First-principles data

crystal, symmetry, functional, energy relative to the composition-weighted average of AgGaTe2 and AgInTe2 in their P-4m2 forms [meV per atom]
silver indium gallium telluride Ag3In2GaTe6, #5, r²SCAN+D3(BJ)-ATM, -1.063